DFT results

Br₁₂Ca₄CsLi₃ (space group Im3̄) by r2SCAN+rVV10 -> Vzz at the Cs nucleus 0.00 ×10²¹ V/m², Vzz at the Li nucleus 0.184 ×10²¹ V/m², Li-site field-gradient asymmetry parameter 0.07, magnitude of the Li quadrupole coupling constant 0.178 MHz, Li NQR frequency ν_NQR (highest line) 0.089 MHz, Vzz at the Ca nucleus 0.39 ×10²¹ V/m²
Au₆Pd (space group P4/mmm) by DFT (r2SCAN) -> Vzz at the Pd nucleus 0.72 ×10²¹ V/m², Pd-site field-gradient asymmetry parameter 0.00, magnitude of the Pd quadrupole coupling constant 11.4 MHz, Pd NQR frequency ν_NQR (highest line) 3.43 MHz
TlCaYCl6 (space group P-31c) by r2SCAN+rVV10 -> Vzz at the Y nucleus 0.179 ×10²¹ V/m², Y-site field-gradient asymmetry parameter 0.00, Vzz at the Cl nucleus -3.41 ×10²¹ V/m², Cl-site field-gradient asymmetry parameter 0.68, magnitude of the Cl quadrupole coupling constant 6.75 MHz, Cl NQR frequency ν_NQR (highest line) 3.62 MHz
AlB₂Rh₅Y₂ (space group P4/mbm) by DFT (r2SCAN) -> Vzz at the B nucleus -0.27 ×10²¹ V/m², B-site field-gradient asymmetry parameter 0.60, magnitude of the B quadrupole coupling constant 0.268 MHz, B NQR frequency ν_NQR (highest line) 0.142 MHz
O₉Si₃SrTi (space group P6̄c2) by DFT (r2SCAN) -> Vzz at the Sr nucleus 7.58 ×10²¹ V/m², Sr-site field-gradient asymmetry parameter 0.00, magnitude of the Sr quadrupole coupling constant 55.9 MHz, Sr NQR frequency ν_NQR (highest line) 9.32 MHz, Vzz at the Ti nucleus -0.088 ×10²¹ V/m², Ti-site field-gradient asymmetry parameter 0.00
H₆RhTh (space group R3̄m) by DFT (r2SCAN) -> Vzz at the H nucleus 0.75 ×10²¹ V/m², H-site field-gradient asymmetry parameter 0.62, magnitude of the H quadrupole coupling constant 0.052 MHz, H NQR frequency ν_NQR (highest line) 0.047 MHz
MgPSn (space group C2/m) by r2SCAN+rVV10 -> Vzz at the Mg nucleus 2.18 ×10²¹ V/m², Mg-site field-gradient asymmetry parameter 0.01, magnitude of the Mg quadrupole coupling constant 10.5 MHz, Mg NQR frequency ν_NQR (highest line) 3.14 MHz, Vzz at the Sn nucleus 7.80 ×10²¹ V/m², Sn-site field-gradient asymmetry parameter 0.13
AgCaF₆Fe (space group P4₂nm) by r2SCAN+U -> Vzz at the Fe nucleus 1.57 ×10²¹ V/m², Fe-site field-gradient asymmetry parameter 0.05
Ag6Zn2Al3 (space group R-3m) by DFT (r2SCAN) -> Vzz at the Zn nucleus -2.40 ×10²¹ V/m², Zn-site field-gradient asymmetry parameter 0.00, magnitude of the Zn quadrupole coupling constant 7.07 MHz, Zn NQR frequency ν_NQR (highest line) 2.12 MHz
C₁₂H₉BrN₂O₂S (space group P1̄) by r2SCAN+rVV10 -> Vzz at the S nucleus 4.15 ×10²¹ V/m², S-site field-gradient asymmetry parameter 0.54, magnitude of the S quadrupole coupling constant 6.96 MHz, S NQR frequency ν_NQR (highest line) 3.65 MHz, Vzz at the Br nucleus 73.4 ×10²¹ V/m², Br-site field-gradient asymmetry parameter 0.09
CLa₂Si₂W₂ (space group C2/m) by DFT (r2SCAN) -> Vzz at the Si nucleus 3.41 ×10²¹ V/m², Si-site field-gradient asymmetry parameter 0.16, Vzz at the C nucleus -3.12 ×10²¹ V/m², C-site field-gradient asymmetry parameter 0.53
BSeF (space group C2/m) by r2SCAN+rVV10 -> Vzz at the F nucleus 14.6 ×10²¹ V/m², F-site field-gradient asymmetry parameter 0.03
MnTiSnO6 (space group P42nm) by r2SCAN+U -> Vzz at the Mn nucleus -0.66 ×10²¹ V/m², Mn-site field-gradient asymmetry parameter 0.85, magnitude of the Mn quadrupole coupling constant 5.28 MHz, Mn NQR frequency ν_NQR (highest line) 1.43 MHz, Vzz at the Ti nucleus 2.08 ×10²¹ V/m², Ti-site field-gradient asymmetry parameter 0.85
RbLi6SbO6 (space group R-3m) by DFT (r2SCAN) -> Vzz at the O nucleus 8.06 ×10²¹ V/m², O-site field-gradient asymmetry parameter 0.12, magnitude of the O quadrupole coupling constant 4.99 MHz, O NQR frequency ν_NQR (highest line) 1.49 MHz
Cu₂IrO₆ (space group Pnnm) by DFT (r2SCAN) -> Vzz at the Cu nucleus -9.58 ×10²¹ V/m², Cu-site field-gradient asymmetry parameter 0.00, magnitude of the Cu quadrupole coupling constant 50.9 MHz, Cu NQR frequency ν_NQR (highest line) 25.5 MHz
LaMg₁₅ (space group P6̄m2) by DFT (r2SCAN) -> Vzz at the La nucleus 4.75 ×10²¹ V/m², La-site field-gradient asymmetry parameter 0.00, magnitude of the La quadrupole coupling constant 23.7 MHz, La NQR frequency ν_NQR (highest line) 5.07 MHz
arsenolite (As₄O₆) by r2SCAN+rVV10 -> Vzz at the As nucleus -28.9 ×10²¹ V/m², As-site field-gradient asymmetry parameter 0.00, magnitude of the As quadrupole coupling constant 217 MHz, As NQR frequency ν_NQR (highest line) 109 MHz, Vzz at the O nucleus 12.3 ×10²¹ V/m², O-site field-gradient asymmetry parameter 0.72
Y3Pd2PtIn3 (space group P-62m) by DFT (r2SCAN) -> Vzz at the Y nucleus 1.08 ×10²¹ V/m², Y-site field-gradient asymmetry parameter 0.66, Vzz at the Pd nucleus 14.9 ×10²¹ V/m², Pd-site field-gradient asymmetry parameter 0.00, magnitude of the Pd quadrupole coupling constant 237 MHz, Pd NQR frequency ν_NQR (highest line) 71.2 MHz
CaMn₄O₈ (space group R3̄m) by r2SCAN+U -> Vzz at the Ca nucleus -6.07 ×10²¹ V/m², Ca-site field-gradient asymmetry parameter 0.00, magnitude of the Ca quadrupole coupling constant 5.99 MHz, Ca NQR frequency ν_NQR (highest line) 1.28 MHz
Ag₃HfSe₈Y₃ (space group R3̄m) by r2SCAN+rVV10 -> Vzz at the Ag nucleus -0.96 ×10²¹ V/m², Ag-site field-gradient asymmetry parameter 0.48, Vzz at the Y nucleus 1.79 ×10²¹ V/m², Y-site field-gradient asymmetry parameter 0.23, Vzz at the Hf nucleus 0.32 ×10²¹ V/m², Hf-site field-gradient asymmetry parameter 0.00
Ge₄Mn₄YZr (space group P4/mmm) by DFT (r2SCAN) -> Vzz at the Y nucleus -0.67 ×10²¹ V/m², Y-site field-gradient asymmetry parameter 0.00, Vzz at the Zr nucleus -2.98 ×10²¹ V/m², Zr-site field-gradient asymmetry parameter 0.00, magnitude of the Zr quadrupole coupling constant 12.7 MHz, Zr NQR frequency ν_NQR (highest line) 3.80 MHz
Y2PdGeSi (space group C2/m) by DFT (r2SCAN) -> Vzz at the Pd nucleus 4.92 ×10²¹ V/m², Pd-site field-gradient asymmetry parameter 0.21, magnitude of the Pd quadrupole coupling constant 78.5 MHz, Pd NQR frequency ν_NQR (highest line) 23.3 MHz, Vzz at the Ge nucleus 10.0 ×10²¹ V/m², Ge-site field-gradient asymmetry parameter 0.79
Al₃Cu₂IrSc₃ (space group P6̄2m) by DFT (r2SCAN) -> Vzz at the Sc nucleus 1.77 ×10²¹ V/m², Sc-site field-gradient asymmetry parameter 0.02, magnitude of the Sc quadrupole coupling constant 9.43 MHz, Sc NQR frequency ν_NQR (highest line) 2.02 MHz, Vzz at the Cu nucleus -0.99 ×10²¹ V/m², Cu-site field-gradient asymmetry parameter 0.00
BaNiO₆Pu (space group C2/c) by r2SCAN+U -> Vzz at the Ba nucleus -15.9 ×10²¹ V/m², Ba-site field-gradient asymmetry parameter 0.31, magnitude of the Ba quadrupole coupling constant 90.7 MHz, Ba NQR frequency ν_NQR (highest line) 46.1 MHz, Vzz at the Ni nucleus -3.04 ×10²¹ V/m², Ni-site field-gradient asymmetry parameter 0.17
Au₂RhSc₈ (space group C2/m) by DFT (r2SCAN) -> Vzz at the Rh nucleus -6.75 ×10²¹ V/m², Rh-site field-gradient asymmetry parameter 0.26
As₃LaMg₃ (space group Pnma) by DFT (r2SCAN) -> Vzz at the La nucleus 5.10 ×10²¹ V/m², La-site field-gradient asymmetry parameter 0.72, magnitude of the La quadrupole coupling constant 25.4 MHz, La NQR frequency ν_NQR (highest line) 5.14 MHz
BLaNPt (space group P4/nmm) by DFT (r2SCAN) -> Vzz at the La nucleus -8.62 ×10²¹ V/m², La-site field-gradient asymmetry parameter 0.00, magnitude of the La quadrupole coupling constant 42.9 MHz, La NQR frequency ν_NQR (highest line) 9.20 MHz, Vzz at the B nucleus -1.69 ×10²¹ V/m², B-site field-gradient asymmetry parameter 0.00
triplite CuFLiO₄S by r2SCAN+U -> Vzz at the F nucleus 7.93 ×10²¹ V/m², F-site field-gradient asymmetry parameter 0.38
I₆KLaLi₂ (space group R3) by r2SCAN+rVV10 -> Vzz at the K nucleus 0.69 ×10²¹ V/m², K-site field-gradient asymmetry parameter 0.00, magnitude of the K quadrupole coupling constant 1.01 MHz, K NQR frequency ν_NQR (highest line) 0.504 MHz, Vzz at the La nucleus 2.24 ×10²¹ V/m², La-site field-gradient asymmetry parameter 0.00
NaCrZr2F11 (space group C2/m) by r2SCAN+U -> Vzz at the Na nucleus 1.71 ×10²¹ V/m², Na-site field-gradient asymmetry parameter 0.35, magnitude of the Na quadrupole coupling constant 4.30 MHz, Na NQR frequency ν_NQR (highest line) 2.20 MHz, Vzz at the Cr nucleus 11.5 ×10²¹ V/m², Cr-site field-gradient asymmetry parameter 0.06
BaCaIn₂Zn₂ (space group P3̄m1) by DFT (r2SCAN) -> Vzz at the Ba nucleus -4.13 ×10²¹ V/m², Ba-site field-gradient asymmetry parameter 0.00, magnitude of the Ba quadrupole coupling constant 23.6 MHz, Ba NQR frequency ν_NQR (highest line) 11.8 MHz, Vzz at the Ca nucleus 0.91 ×10²¹ V/m², Ca-site field-gradient asymmetry parameter 0.00
Ba8As2P3 (space group Cmmm) by r2SCAN+rVV10 -> Vzz at the As nucleus -2.70 ×10²¹ V/m², As-site field-gradient asymmetry parameter 0.34, magnitude of the As quadrupole coupling constant 20.3 MHz, As NQR frequency ν_NQR (highest line) 10.3 MHz